PBE run on ordered Na0.5Li0.5BaBi (#189) finished: volume = 36 Å³ per atom
PBE0@PBE run on Mg3Hg3S4Se2 (Cm) finished: calculated band gap = 1.8 eV
HSE06@PBE run on wurtzite aluminum antimonide finished: calculated smallest direct gap = 1.496 eV [measured: AlSb (F-43m): smallest direct gap 2.22 eV (single crystal, 300 K, p-type, electroreflectance)]
revPBE+D3(BJ) run on ordered Sn0.25Ge0.75O2 (#65), uniaxial strain ∥ [010]: +2.4% finished: mean electron effective mass = 0.19 electron masses
HSE06@PBE run on gallium(II) telluride, freestanding sheet finished: ionization potential = 5.3 eV
MACE-MPA-0+D3(BJ) (machine-learned potential) run on ordered WS1.75Se0.25 (#156), uniaxial strain ∥ [11-20]: -3% finished: energy relative to the unstrained cell = 13.14 meV/atom, uniaxial stress, positive in tension = -7.893 GPa
LDA run on WZrGe2Si2 (#38), constrained to the WMoGe2Si2 lattice finished: density of states within about 0.4 eV of the Fermi level = 0.318 states/eV per atom
PBEsol run on hexagonal gallium(III) phosphide, under biaxial strain of +0.75% in the (0001) plane finished: hole mass (harmonic mean over directions) = 0.253 m_e, energy relative to the unstrained cell = 1.397 meV/atom, mean in-plane stress, positive in tension = 1.468 GPa [measured: unstrained GaP (F-43m): hole mass 0.6 m_e (weighted average)]
r²SCAN run on ordered Mg0.2Zn0.8O (#119), uniaxial strain ∥ [001]: -1.5% finished: volume = 12 Å³ per atom
MACE-MPA-0 (machine-learned potential) run on Ti2CSi (#166), under biaxial strain of +1.5% in the (10-10) plane finished: energy relative to the unstrained cell = 4.543 meV/atom, mean in-plane stress, positive in tension = 3.678 GPa
PBEsol run on ordered Mg0.75Cd0.25F2 (#63) finished: energy relative to the Pmmm order = -20.22 meV/atom
WC run on Zr2VN3 (#164) (remark: doubtful) finished: density of states within about 0.2 eV of the Fermi level = 0.504 states/eV per atom